Computed values

WC gives orthorhombic PdPtGe2 (Pmn21) (remark: doubtful: it includes the strain energy of another functional's geometry) a ΔH_mix relative to PtGe (Pnma) and PdGe (Pnma) of -12.61 meV/atom.